DFT (PBE) run on Sb2Se2Te, As substituting for Te in a sheet, 25% As finished: work function φ = 5.45 eV
PET-OMAD-S (machine-learned potential) run on InAlNSb (space group #160) finished: formation enthalpy = -0.02 eV atom⁻¹
PET-OMat-S (machine-learned potential) run on SnSiC2 (space group #156) finished: elastic stiffness constant C44 = 99.79 GPa
SevenNet-0 (machine-learned potential) run on YScAlN3 (space group #156), neutral V_Al, 24-atom cell, from the pure elements finished: formation energy E_f = 7.10 eV
AM05 run on PbSi2Ge3 (space group Imm2), (010) surface, 12.2 Å film finished: work function φ = 4.61 eV
DFT-LDA run on zirconium carbosulfide MAX phase, Cl_C, 1 in 8 finished: electronic density of states near the Fermi level (within about 0.4 eV) = 0.355 states/eV per atom
DFT (PBEsol) run on CoFe (space group #221) finished: DOS spin polarization near E_F = -64.68 %, largest local spin magnetic moment μ_spin = 2.683 μ_B; vs lab value: ordered moment 2.9 μB (for Fe, ordered alloy, neutron diffraction and magnetometer)
DFT (PBEsol) run on Y2Mn2AlSb (space group #38), (010) slab, 7.9 Å film finished: work function φ = 3.44 eV
r2SCAN+rVV10 run on TiSnSe4 (space group #12) (remark: doubtful: it includes the strain energy of another functional's geometry) finished: formation enthalpy = -0.80 eV atom⁻¹
PBE+D3(BJ) run on GaAl2As3 (space group Imm2), (100) surface, 8.1 Å film finished: electron affinity χ = 4.09 eV
r2SCAN meta-GGA run on Zr6Co4GeSi5 (space group #8), neutral O_i, 48-atom cell, from the pure elements finished: formation energy E_f = -4.32 eV
DFT (PBEsol) run on ZnSiSb2 (space group #160) finished: volume = 27.3 Å³/atom
LAK run on HfTiN (space group #65), Pb_Hf, 25% Pb finished: electronic density of states near the Fermi level (within about 0.4 eV) = 0.463 states/eV per atom
HSE06 hybrid DFT run on anatase titanium dioxide (space group #141), (110) slab, 8.0 Å film finished: electron affinity χ = 3.81 eV; vs lab value: TiO2 (anatase, I41/amd): electron affinity 3.9 eV
PET-OMat-S (machine-learned potential) run on Cu3Pt (space group Pm-3m), (111) surface, 6.4 Å film finished: surface energy = 1.49 J/m²
r2SCAN+D3(BJ)-ATM run on orthorhombic MgGeN2 (space group Pna21), (100) surface, 5.5 Å film finished: electron affinity χ = 3.21 eV
LAK run on BiSb (space group P21/m) (remark: doubtful: it includes the strain energy of another functional's geometry) finished: formation enthalpy = 0.05 eV atom⁻¹
DFT (PBE) run on lithium fluoride finished: cell length a = 4.068 angstrom, crystal density = 2.559 g cm⁻³, mean nearest-neighbour distance = 2.034 angstrom, average distance d_avg from Li to the 6 nearest atoms = 2.034 angstrom; vs lab value: a = 4.018 Å, density 2.64 g/cm³ (cubic, 298 K)
DFT (PBE) run on RuNiAl3 (space group #107) finished: calculated E_gap = 0.00 eV
DFT-LDA run on Co (space group Fm-3m) finished: magnetic moment per atom = 1.62 μ_B/atom; vs lab value: saturation moment per atom 1.7 μB (close-packed cubic)
PET-MAD-S 1.6+D3(BJ) (machine-learned potential) run on In2SeS (space group #160), isolated sheet, 1 layer finished: energy of cleavage = 0.31 J/m²
MS2 run on ZrSn3O8 (space group #71) finished: calculated maximum bandgap in the neighbourhood of the Fermi energy = 2.123 eV, calculated energy of the lowest unoccupied state relative to the highest occupied state = 2.123 eV
DFT (PBEsol) run on Ge2SiN4 (space group #11), (010) slab, 4.5 Å film finished: mean nearest-neighbour distance = 1.733 angstrom, film thickness measured between the outermost atomic centers = 3.743 angstrom, minimum distance between any two atoms = 1.624 angstrom
DFT-LDA run on SiSn (space group #156) finished: cell length a = 4.176 angstrom, c = 10.42 angstrom